## SrCaW2S6 (space group P4/mmm)
PBE results
remark: doubtful
density of states within about 0.2 eV of the Fermi level: 0.311 states/eV per atom

## Co$_2$PdNi$_3$ (space group P3m1, #156), -4.5% biaxial strain in the (0001) plane, other dimensions held
EAM (force field) results
energy relative to the unstrained cell: 73.51 meV/atom
mean in-plane stress, positive in tension: -25.23 GPa

## TiVO$_4$ (space group Cm, #8), +3% uniaxial strain along [010], other dimensions held
PBE results
magnetic moment: 0.17 μB per atom

## Ga$_3$Se$_2$S, ultrathin sheet
PBE0@PBE results
theoretical smallest direct gap: 3.775 eV

## HgBeS$_2$ (space group P6$_3$mc, #186)
WC results
volume: 19.3 Å³ per atom

## ordered Ta$_{0.5}$Nb$_{0.5}$N (space group P3m1, #156), at 10 GPa
r2SCAN results
density of states within about 0.4 eV of the Fermi level: 0.262 states/eV per atom

## LaScF$_6$ (space group P2/m, #10)
PBEsol results
remark: doubtful
hole mass (harmonic mean over directions): 5.345 m_e

## MgCu$_2$Se$_2$ (space group P$\bar{4}$m2, #115)
PBE results
lattice constant a: 4.348 Å
lattice constant c: 5.357 Å
density: 5.072 g/cm³
mean distance to the nearest neighbour: 2.546 Å

## W6RhPt (space group P4/mmm), -1% biaxial strain in the (001) plane
PBEsol results
volume: 15.2 Å³ per atom

## ordered GaSe$_{0.25}$S$_{0.75}$, ultrathin sheet
r²SCAN+D3(BJ) results
electron effective mass: 0.24 electron masses

## hcp Pt
PBEsol results
remark: doubtful: it includes the strain energy of another functional's geometry
energy relative to the fcc structure: 67.86 meV/atom

## Eu2IrIn8 (space group P4/mmm)
PBE+U results
magnetic moment: 0.00 μB per atom

## PbZnSiS$_4$ (space group R3m, #160), at 6 GPa
optB88-vdW results
density of states within about 0.2 eV of the Fermi level: 0.307 states/eV per atom

## Ag2Cu3InSn2 (space group Pm), at 1.5 GPa
r2SCAN results
lattice constant a: 5.333 Å
lattice constant b: 4.162 Å
lattice constant c: 6.422 Å
density: 8.907 g/cm³
mean distance to the nearest neighbour: 2.641 Å
shortest distance from In to its first shell of neighbours: 2.720 Å

## GeSi$_2$O$_6$ (space group C222, #21), at 2 GPa
PET-OMAD-S (machine-learned potential) results
volume: 14.4 Å³ per atom

## SnGe2Se2Te (space group P3m1), +0.75% uniaxial strain along [11-20]
PBE results
energy relative to the unstrained cell: 0.250 meV/atom
uniaxial stress, positive in tension: 0.440 GPa

## Co$_2$CuAg (space group P3m1, #156)
EAM (force field) results
lowest optical phonon at the zone centre (negative if imaginary): 60.80 cm⁻¹

## CsLiNiF$_6$ (space group F$\bar{4}$3m, #216)
PBE results
electron effective mass: 3.78 electron masses

## body-centered cubic Ta
PBEsol results
density of states within about 0.2 eV of the Fermi level: 1.288 states/eV per atom
mean Fermi velocity: 6.183 10⁵ m/s

## Co$_2$MoVP$_4$ (space group P$\bar{6}$m2, #187), +3% uniaxial strain along [0001]
PBE results
volume: 13.2 Å³ per atom

## ordered Ga$_{0.5}$Al$_{0.5}$P (space group P3m1, #156)
PBEsol results
volume: 20.3 Å³ per atom

## ordered AlSb$_{0.5}$As$_{0.25}$P$_{0.25}$ (space group P$\bar{4}$2m, #111)
PET-MAD-S 1.6 (machine-learned potential) results
bulk modulus: 60 GPa

## KAlTi2O6 (space group Amm2)
LDA results
remark: doubtful
hole mass (harmonic mean over directions): 1.772 m_e

## ZrTi3Si4 (space group Pm), -3.6% uniaxial strain along [100]
PET-OMAD-S (machine-learned potential) results
volume: 15.0 Å³ per atom

## YAgSn (space group P$\bar{6}$2m, #189)
PET-OMAD-S (machine-learned potential) results
remark: without LO-TO splitting
highest zone-center phonon: 181 cm⁻¹

## La$_4$Mn$_3$CoSi$_4$ (space group Pmm2, #25)
MACE-MPA-0 (machine-learned potential) results
bulk modulus: 45 GPa

## HfWO5 (space group Pm), +2.4% shear strain between [010] and [001]
PBEsol results
electron effective mass: 0.62 electron masses

## Ge2SiN4 (space group Cc), +3.6% shear strain between [100] and [010]
HSE06@PBE results
theoretical smallest direct gap: 3.757 eV

## Zn2STe (space group P3m1)
PBEsol results
volume: 23.5 Å³ per atom

## Heusler MnPd$_2$Sb
r2SCAN results
bulk modulus: 131 GPa

## Ba$_2$Zr$_6$BCl$_{17}$ (space group I4/m, #87), at 1.5 GPa
PBE results
theoretical smallest direct gap: 1.149 eV

## Sn$_3$PbSe$_4$ (space group Pm$\bar{3}$m, #221)
B3PW91 results
theoretical band gap: 0.00 eV